DFT results

Cl on Al's site in AuAl (space group P21/m) (the 2e Al site whose nearest neighbor is Au at 2.59 Å, cell with β = 92°) was studied in PBEsol (remark: not checked against measurements; may depend on the cell's size), where its formation energy relative to that of Cl's most stable site (extreme Au-rich limit, where a native defect costs no energy) equals 0.37 eV, its formation energy relative to that of Cl's most stable site (extreme Al-rich limit, where a native defect costs no energy) equals 2.28 eV and its formation energy relative to that of Cl's most stable site (chemical potentials midway between their two extremes) equals 1.32 eV.